Computed values

| Crystal | System | Functional | Remark | Result |
|---|---|---|---|---|
| wurtzite AlN co-doped with Be (16.7% of cation sites) and Zr (16.7% of cation sites) | zero pressure, single Al32Be8Zr8N48 SQS realization, lowest switching path found with all atoms free to move independently, 48 f.u. | DFT (r2SCAN) | not checked against measurements | activation barrier for ferroelectric switching 38.4 meV per formula unit |
| wurtzite AlN co-doped with Sr (4.17% of cation sites) and Ti (4.17% of cation sites) | zero pressure, single Al44Sr2Ti2N48 SQS realization, lowest switching path found with all atoms free to move independently, 48 f.u. | DFT (PBEsol) | not checked against measurements | activation barrier for ferroelectric switching 78.6 meV per formula unit |
| noncentrosymmetric orthorhombic Pca2₁ polymorph of Hf0.5Zr0.5O2 | (011) film, 0% biaxial strain, Hf16Zr16O64 SQS cell, homogeneous polarization switching via Pbcm with O crossing the cation planes | DFT-LDA | not checked against measurements | activation barrier for ferroelectric switching 152.7 meV per formula unit; half of the polarisation reversal 2P_s along the c-axis 66.7 μC/cm² |
| polar orthorhombic (Pca21) Hf0.25Zr0.75O2 with Si on 3.12% of the cation sites | stress-free, one quasi-random Zr24Hf7SiO64 cell, uniform polarization reversal through the tetragonal structure | DFT (PBEsol) | not checked against measurements | activation barrier for ferroelectric switching 19.9 meV per formula unit; energy difference between the reversed and initial states at fixed dopant positions -0.3 meV per formula unit; half of the polarisation reversal 2P_s along the c-axis 49.0 μC/cm² |
| Al/Mo co-substituted Pca2₁ Hf0.5Zr0.5O2 (Al on 12.5% of cation sites, Mo on 6.25% of cation sites) | zero external stress, single Hf13Zr13Al4Mo2O64 SQS cell, concerted ferroelectric switching by O migration across the cation layers via Pbcm | r2SCAN+rVV10 | not checked against measurements | activation barrier for ferroelectric switching 161.2 meV per formula unit; energy difference between the reversed and initial states at fixed dopant positions 3.3 meV per formula unit; half of the polarisation reversal 2P_s along the c-axis 82.8 μC/cm² |
| magnesium-doped Hf0.25Zr0.75O2 in the polar Pca2_1 phase, Mg on 6.25% of cation sites with compensating V_O on 3.12% of O sites | zero stress, one Zr23Hf7Mg2O62 SQS supercell, coherent switching path through the t-phase | DFT (r2SCAN) | not checked against measurements | activation barrier for ferroelectric switching 30.5 meV per formula unit; energy difference between the reversed and initial states at fixed dopant positions 5.0 meV per formula unit; half of the polarisation reversal 2P_s along the c-axis 43.9 μC/cm² |
| europium-doped Hf0.5Zr0.5O2 in the polar Pca2_1 phase, Eu on 6.25% of cation sites with compensating V_O on 1.56% of O sites | fully relaxed at zero stress, one Hf15Zr15Eu2O63 special quasirandom structure, uniform switching path that exchanges the polar and spacer layers | HSE06 on r2SCAN+rVV10 geometries | not checked against measurements | activation barrier for ferroelectric switching 46.4 meV per formula unit |
| polar orthorhombic (Pca21) Hf0.5Zr0.5O2 with Y on 9.38% of the cation sites and V on 9.38% of the cation sites | stress-free, one quasi-random Hf13Zr13Y3V3O64 cell, uniform polarization reversal through the tetragonal structure | DFT (PBEsol) | not checked against measurements; the polar phase is strongly distorted | activation barrier for ferroelectric switching 29.1 meV per formula unit; energy difference between the reversed and initial states at fixed dopant positions 8.8 meV per formula unit; half of the polarisation reversal 2P_s along the c-axis 37.8 μC/cm² |
| strontium-doped HfO2 in the polar Pca2_1 phase, Sr on 3.12% of cation sites with compensating V_O on 1.56% of O sites | (001) film, +2% biaxial strain, Hf31SrO63 SQS cell, homogeneous polarization switching via Pbcm with O crossing the cation planes | HSE06 on r2SCAN+rVV10 geometries | not checked against measurements | activation barrier for ferroelectric switching 199.7 meV per formula unit |
| wurtzite GaN with Mg on 8.33% of the cation sites and Hf on 8.33% of the cation sites | (0001) film at 0% biaxial strain, one quasi-random Ga40Mg4Hf4N48 cell, lowest unconstrained path found for polarization reversal in 48 formula units | r2SCAN+rVV10 | not checked against measurements | activation barrier for ferroelectric switching 103.7 meV per formula unit |
| polar orthorhombic (Pca21) ZrO2 with Ba on 3.12% of the cation sites and Mo on 3.12% of the cation sites | stress-free, one quasi-random Zr30BaMoO64 cell, uniform polarization reversal with oxygen crossing the cation planes, through Pbcm | DFT-LDA | not checked against measurements | activation barrier for ferroelectric switching 115.5 meV per formula unit; energy difference between the reversed and initial states at fixed dopant positions 0.0 meV per formula unit; half of the polarisation reversal 2P_s along the c-axis 65.9 μC/cm² |
| scandium-doped HfO2 in the polar Pca2_1 phase, Sc on 12.5% of cation sites with compensating V_O on 3.12% of O sites | Hf28Sc4O62 SQS (one configuration), (001) film strained biaxially by 0%, collective polarization reversal with role reversal of polar and spacer layers | DFT-LDA | not checked against measurements | activation barrier for ferroelectric switching 61.0 meV per formula unit; energy difference between the reversed and initial states at fixed dopant positions 32.8 meV per formula unit; half of the polarisation reversal 2P_s along the c-axis 47.3 μC/cm² |